Formula	Symmetry	Functional	Width of hyperbolic range [eV]	Mean interband ε2 from 800 to 2500 nm
CdPd₂Sm₂	No. 127	r2SCAN	0.00	41
Ca3Ag2Zn4	C2/m	r2SCAN	0.00	27
Ca₂Rh₄Sb₃Sn	No. 115	r2SCAN	0.00	37
NbCu2	P6/mmm	r2SCAN	0.41	29
ordered Sr₁.₅Ca₀.₅Mg	No. 123	r2SCAN	0.00	23
GeSnTm	No. 63	r2SCAN	0.00	32
AuGa₄Ir₃Y₂	No. 115	r2SCAN	0.00	41
CuIn₂Mg	No. 63	r2SCAN	0.00	45
Ni₇Zr₂	No. 12	r2SCAN	0.00	53
GeMn₂Ta	No. 139	r2SCAN	0.00	43
La₈MgY₂	No. 12	r2SCAN	0.00	53
AgIn4F12	I4/mmm	r2SCAN	0.00	0.29
Ag₂ScY	No. 123	r2SCAN	0.00	28
Ir₂LaSn₂	No. 11	r2SCAN	0.00	37
Au₅InSc₄	No. 123	r2SCAN	0.00	34
Y4Sb2TeSe	P2/m	r2SCAN+rVV10	0.00	2.1